Calculated properties

1. 4H-carborundum, barium-on-carbon substitution, site 2b, first coordination shell 4 × Si, average site–Si distance 1.88 Å: r²SCAN (remark: the spin is unsure) local moment on the Ba atom (charge +5, in its PAW sphere) 0.01 μB, local moment on the Ba atom (charge +3, in its PAW sphere) 0.01 μB, local moment on the Ba atom (charge +2, in its PAW sphere) 0.02 μB, local moment on the Ba atom (charge 0, in its PAW sphere) 0.03 μB, local moment on the Ba atom (charge -1, in its PAW sphere) 0.01 μB
2. C (Fd-3m), Ba on C's site: r²SCAN (remark: the spin is unsure) local moment on the Ba atom (charge +1, in its PAW sphere) 0.09 μB, local moment on the Ba atom (charge -1, in its PAW sphere) 0.10 μB